Computed values

| compound | symmetry | system | functional | remark | defect formation energy [eV] | experiment |
|---|---|---|---|---|---|---|
| spinel magnesium gallium oxide | - | O_i^{×}, 28-atom supercell, elemental reference states | PBE+D3(BJ) | doubtful: it includes the strain energy of another functional's geometry | 2.3 | - |
| Si6 Ta1 W2 | No. 12 | v_Si^{×} (next to 5 Si, 3 Ta and 2 W), 27-atom supercell, elemental reference states | r2SCAN | - | 2.9 | - |
| TiRu3O8 | R-3 | neutral O vacancy (next to 2 Ru and 1 Ti), 24-atom cell, from the pure elements | LDA | doubtful: it includes the strain energy of another functional's geometry | 4.2 | - |
| Ti6InAlC2 | P4/mmm | neutral In interstitial, 30-atom cell, from the pure elements | PBEsol | - | 4.4 | - |
| Al3 As2 Sb1 | No. 156 | v_Al^{×} (next to 3 As and 1 Sb), 54-atom supercell, elemental reference states | LAK | doubtful: it includes the strain energy of another functional's geometry | 3.5 | - |
| 2H-copper(I) gallium oxide | - | v_Cu^{×}, -1% biaxial (0001) strain, 32-atom supercell, elemental reference states | PET-OMat-S (machine-learned potential) | - | 0.8 | - |
| ordered Sc0.8Al0.2N | No. 166 | Li_i^{×}, 40-atom supercell, elemental reference states | SevenNet-l3i5 (machine-learned potential) | - | 1.8 | - |
| ordered Cd0.5Hg0.5Te | No. 8 | v_Te^{×} (site 6 of 6), 36-atom supercell, elemental reference states | PET-OMat-S (machine-learned potential) | - | 1.4 | - |
| Ge1 Si2 | No. 8 | v_Si^{×} (site 3 of 8), in the silicon-rich limit, using a cell of 24 atoms | LDA | doubtful | 2.5 | - |
| Cu1 La1 O4 Sr1 | No. 107 | v_La^{×}, 35-atom supercell, elemental reference states | PBEsol | - | 10.2 | - |
| Ba2 Mo1 O8 Ru1 Sr2 | No. 38 | v_Ba^{×} (site 1 of 2), 28-atom supercell, elemental reference states | LDA | doubtful: it includes the strain energy of another functional's geometry | 5.4 | - |
| Cu2 Mg1 | No. 227 | Mg_Cu^{×}, in the copper-rich limit, using a cell of 24 atoms | r2SCAN | - | 0.9 | - |
| Bi1 Br2 Cl2 Li1 | No. 65 | v_Li^{×}, 24-atom supercell, elemental reference states | PBE+D3(BJ) | doubtful | 4.2 | - |
| ordered Pd3Zn0.5Hg0.5 | No. 187 | Zn_Pd^{×} (site 2 of 2), 24-atom supercell, elemental reference states | PBEsol | doubtful: it includes the strain energy of another functional's geometry | -0.9 | - |
| C6 Nb1 Si5 | No. 156 | v_C^{×} (site 2 of 6), 48-atom supercell, elemental reference states | PBE | - | 3.1 | - |
| infinite-layer CaCuO2 | - | v_O^{×}, 32-atom supercell, elemental reference states | SevenNet-l3i5 (machine-learned potential) | - | 2.1 | - |
| Zr4H7O | P-43m | neutral Zr interstitial, 24-atom cell, from the pure elements | PET-OMat-S (machine-learned potential) | - | 6.1 | - |
| ordered Sn0.25Si0.75O2 | No. 65 | H_i^{×}, 24-atom supercell, elemental reference states | PBEsol | - | 2.8 | - |
| B1 zirconium(III) nitride | - | O_i^{×}, in the zirconium-rich limit, using a cell of 32 atoms | PBEsol | doubtful: it includes the strain energy of another functional's geometry | -0.6 | - |
| trigonal tellurium | - | v_Te^{×}, 27-atom supercell, elemental reference states | PBE | doubtful: it includes the strain energy of another functional's geometry | 0.3 | Te (P3121): vacancy formation energy = 0.8 eV (single crystal, approximate, from quenched-in acceptor concentration attributed to vacancies, quenching) |
| CuPt-ordered InAs0.5Sb0.5 | - | As_In^{×} (next to 1 As and 3 Sb), 28-atom supercell, elemental reference states | PBE | doubtful: it includes the strain energy of another functional's geometry | 1.0 | - |
| tungsten diarsenide (WAs2) | No. 12 | v_As^{×} (6-fold site), in the arsenic-rich limit, using a cell of 36 atoms | PBE | - | 1.2 | - |
| PtSn4 | C2/c | neutral Pt vacancy, 30-atom cell, Sn-rich | PBE | doubtful: it includes the strain energy of another functional's geometry | 0.9 | - |
| Al3 Na7 O8 | No. 2 | v_Al^{×} (site 3 of 3), 36-atom supercell, elemental reference states | r2SCAN | - | 12.2 | - |